Simulation summary

compound & case & functional & remark & result \\
\hline
amorphous HfO2 with 6.7×10¹⁴ OH/cm² & reaction [C6H5N]H* + Hf(NEtMe)4 → [C6H5N]Hf(NEtMe)3* + HNEtMe (Hf(NEtMe)4 = tetrakis(ethylmethylamido)hafnium) at a full inhibitor layer of aniline (bound by aniline + OH* → C6H6N* + H2O; 4.2 per nm²), 1.19 nm² cell, gas at 10 Pa & transition-state theory on r2SCAN+rVV10 & not checked against measurements; a higher saddle may lie on the way; an unconfirmed saddle; crowded by its periodic images; one patch of a glass that a learned potential made; with estimated vibrations & log10 of the prefactor of the reaction from the adsorbed state in s⁻¹ at 250 °C 9.4; log10 of the first-order rate constant for reaction of the adsorbed species, in s⁻¹, at 250 °C -12.3 \\
Cu2O(100) slab with 5.6 bridge-bonded OH per nm² (native Cu oxide model) & reaction HfCl4 → HfCl3* + Cl* at a full inhibitor layer of butylphosphonic acid (bound by BuPO3H2 + OH* → PC4H10O3* + H2O; 5.6 per nm²), 1.43 nm² cell, gas at 10 Pa & transition-state theory on r2SCAN+rVV10 & not checked against measurements; a surface atom is drawn up, over an unknown barrier; from a constrained structure, not a true saddle; with estimated vibrations & log10 of the prefactor of the reaction from the adsorbed state in s⁻¹ at 250 °C 12.5; log10 of the first-order rate constant for reaction of the adsorbed species, in s⁻¹, at 250 °C -44.2 \\
hydroxylated monoclinic ZrO2(-111), with 4.5 bridging OH per nm² & reaction Ru(chd)(CO)3 → RuC9H8O3* (in which its C bonds to the surface's O; Ru(chd)(CO)3 = tricarbonyl(1,3-cyclohexadiene)ruthenium), 1.33 nm² cell, gas at 10 Pa & transition-state theory on r2SCAN+rVV10 & this method missed its lab check on sticking probabilities; with estimated vibrations & log10 of the prefactor of the reaction from the adsorbed state in s⁻¹ at 250 °C 11.2; log10 of the first-order rate constant for reaction of the adsorbed species, in s⁻¹, at 250 °C 3.3 \\
SiOCH model surface of methylated a-SiO2 (2.8 Si-CH3/nm², 1.4 OH/nm²) & reaction O-H* + Ru(tmm)(CO)3 → O-Ru(CO)3(tmm·H)* (Ru(tmm)(CO)3 = tricarbonyl(trimethylenemethane)ruthenium) at a full inhibitor layer of methanesulfonic acid (bound by MeSO3H + OH* → CH3SO3* + H2O; 0.7 per nm²), 1.45 nm² cell, gas at 10 Pa & transition-state theory on r2SCAN+rVV10 & not checked against measurements; one patch of a glass that a learned potential made; the slab may have a lower form; with estimated vibrations & log10 of the prefactor of the reaction from the adsorbed state in s⁻¹ at 250 °C 13.1; log10 of the first-order rate constant for reaction of the adsorbed species, in s⁻¹, at 250 °C -10.3 \\
pristine TiN(100) & reaction [C4H9S]* + Ru(chd)(CO)3 → [C4H9S]Ru(chd)(CO)2* + CO (Ru(chd)(CO)3 = tricarbonyl(1,3-cyclohexadiene)ruthenium) at a full inhibitor layer of butanethiol (bound by BuSH → C4H9S* + ½ H2; 5.6 per nm²), less one molecule per cell,, 1.78 nm² cell, gas at 10 Pa & transition-state theory on r2SCAN+rVV10 & not checked against measurements; a higher saddle may lie on the way; an unconfirmed saddle; the reference layer relaxed to a lower form; with estimated vibrations & log10 of the prefactor of the reaction from the adsorbed state in s⁻¹ at 250 °C 11.3; log10 of the first-order rate constant for reaction of the adsorbed species, in s⁻¹, at 250 °C -14.5 \\
bare copper(111) & reaction Mo(MeCp)(CO)2(NO) → C8H6MoNO3* + H* (by C-H scission; Mo(MeCp)(CO)2(NO) = dicarbonyl(methylcyclopentadienyl)(nitrosyl)molybdenum), 0.88 nm² cell, gas at 10 Pa & transition-state theory on r2SCAN+rVV10 & this method missed its lab check on sticking probabilities; a lower path may exist; with estimated vibrations & log10 of the prefactor of the reaction from the adsorbed state in s⁻¹ at 250 °C 12.5; log10 of the first-order rate constant for reaction of the adsorbed species, in s⁻¹, at 250 °C -1.6 \\
bare ruthenium(0001) & reaction [C5H14NSi]* + Ta(NMe2)5 → NMe2* + [C5H14NSi]Ta(NMe2)4* (Ta(NMe2)5 = pentakis(dimethylamido)tantalum) at a full inhibitor layer of (dimethylamino)trimethylsilane (bound by SiMe3(NMe2) → SiC5H14N* + ½ H2; 1.9 per nm²), 1.57 nm² cell, gas at 10 Pa & transition-state theory on r2SCAN+rVV10 & not checked against measurements; from a constrained structure, not a true saddle; with estimated vibrations & log10 of the prefactor of the reaction from the adsorbed state in s⁻¹ at 250 °C 9.0; log10 of the first-order rate constant for reaction of the adsorbed species, in s⁻¹, at 250 °C -19.9 \\
hydrogen-terminated silicon (110) surface with one H atom on each topmost Si & reaction Si-H* + SiHCl3 → Si-SiCl3* + H2, 1.25 nm² cell, gas at 10 Pa & transition-state theory on r2SCAN+rVV10 & this method missed its lab check on sticking probabilities; with estimated vibrations & log10 of the prefactor of the reaction from the adsorbed state in s⁻¹ at 250 °C 11.9; log10 of the first-order rate constant for reaction of the adsorbed species, in s⁻¹, at 250 °C -12.2 \\
bare tungsten(110) & reaction MoF6 → MoF5* + F* at a full inhibitor layer of acetic acid (bound by AcOH → C2H3O2* + ½ H2; 7.4 per nm²), 1.48 nm² cell, gas at 10 Pa & transition-state theory on r2SCAN+rVV10 & not checked against measurements; a higher saddle may lie on the way; each molecule is taken to wait as the bound ion; the adsorbed precursor is ionized, so this holds only at about one per cell; the inhibitors move aside, over an unknown barrier; with estimated vibrations & log10 of the prefactor of the reaction from the adsorbed state in s⁻¹ at 400 °C 12.0; log10 of the first-order rate constant for reaction of the adsorbed species, in s⁻¹, at 400 °C -15.2 \\
native oxide of tungsten, modeled as amorphous WO3 with 4.1 OH per nm² & reaction Hf(NMe2)4 → Hf(NMe2)3* + NMe2* (Hf(NMe2)4 = tetrakis(dimethylamido)hafnium), 1.46 nm² cell, gas at 10 Pa & transition-state theory on r2SCAN+rVV10 & this method missed its lab check on sticking probabilities; a lower path may exist; one patch of a glass that a learned potential made; with estimated vibrations & log10 of the prefactor of the reaction from the adsorbed state in s⁻¹ at 250 °C 12.2; log10 of the first-order rate constant for reaction of the adsorbed species, in s⁻¹, at 250 °C 7.3 \\
amorphous Si3N4 with surface densities of 4.3 NH2 and 4.3 NH per nm² & reaction Hthd → thd* + H* (by O-H scission, opening one of the surface's Si-N bonds; Hthd = 2,2,6,6-tetramethyl-3,5-heptanedione (enol)), 2.33 nm² cell, gas at 10 Pa & transition-state theory on r2SCAN+rVV10 & this method missed its lab check on sticking probabilities; its edge-sharing tetrahedra may be unusually reactive; one patch of a glass that a learned potential made; the slab has a lower form; with estimated vibrations & log10 of the prefactor of the reaction from the adsorbed state in s⁻¹ at 250 °C 11.7; log10 of the first-order rate constant for reaction of the adsorbed species, in s⁻¹, at 250 °C 7.0 \\
amorphous Al2O3 with 7.2×10¹⁴ OH/cm² & reaction O-[C3H9Si]* + MoOCl4 → O-MoCl4(O[C3H9Si])* at a full inhibitor layer of (dimethylamino)trimethylsilane (bound by SiMe3(NMe2) + H* → SiC3H9* + C2H7N; 2.7 per nm²), 1.11 nm² cell, gas at 10 Pa & transition-state theory on r2SCAN+rVV10 & not checked against measurements; an unconfirmed saddle; one patch of a glass that a learned potential made; the slab has a lower form; with estimated vibrations & log10 of the prefactor of the reaction from the adsorbed state in s⁻¹ at 400 °C 11.9; log10 of the first-order rate constant for reaction of the adsorbed species, in s⁻¹, at 400 °C 0.0 \\
bare C54-TiSi2(001) & reaction [C5H4N]* + MoO2Cl2 → Cl* + [C5H4N]MoO2Cl* at a full inhibitor layer of pyridine (bound by pyridine → C5H4N* + H*; 3.8 per nm²), 1.57 nm² cell, gas at 10 Pa & transition-state theory on r2SCAN+rVV10 & not checked against measurements; from a constrained structure, not a true saddle; the adsorbed precursor is ionized, so this holds only at about one per cell; the slab has a lower form; with estimated vibrations & log10 of the prefactor of the reaction from the adsorbed state in s⁻¹ at 400 °C 11.8; log10 of the first-order rate constant for reaction of the adsorbed species, in s⁻¹, at 400 °C 2.6 \\
bare molybdenum(110) & reaction Mo(cht)(CO)3 → Mo(cht)(CO)2* + CO* (Mo(cht)(CO)3 = tricarbonyl(cycloheptatriene)molybdenum) at a full inhibitor layer of butanal (bound by butanal → C4H7O* + ½ H2; 5.9 per nm²), 1.54 nm² cell, gas at 10 Pa & transition-state theory on r2SCAN+rVV10 & not checked against measurements; from a constrained structure, not a true saddle; with estimated vibrations & log10 of the prefactor of the reaction from the adsorbed state in s⁻¹ at 250 °C 9.7; log10 of the first-order rate constant for reaction of the adsorbed species, in s⁻¹, at 250 °C -34.7 \\
amorphous TiO2 with 4.1×10¹⁴ OH/cm² & reaction RuCp2 → Ru(C5H5)* + C5H5* (RuCp2 = bis(cyclopentadienyl)ruthenium), 1.46 nm² cell, gas at 10 Pa & transition-state theory on r2SCAN+rVV10 & this method missed its lab check on sticking probabilities; a higher saddle may lie on the way; one patch of a glass that a learned potential made; the saddle covers only part of the step; with estimated vibrations & log10 of the prefactor of the reaction from the adsorbed state in s⁻¹ at 250 °C 11.6; log10 of the first-order rate constant for reaction of the adsorbed species, in s⁻¹, at 250 °C -10.4 \\
(2×1)-reconstructed Si0.5Ge0.5(100) with each dimer atom capped by one Cl & reaction B2H6 → B2H5* + H*, 1.22 nm² cell, gas at 10 Pa & transition-state theory on r2SCAN+rVV10 & this method missed its lab check on sticking probabilities; a lower path may exist; one random arrangement of the alloy; with estimated vibrations & log10 of the prefactor of the reaction from the adsorbed state in s⁻¹ at 250 °C 11.0; log10 of the first-order rate constant for reaction of the adsorbed species, in s⁻¹, at 250 °C -7.3 \\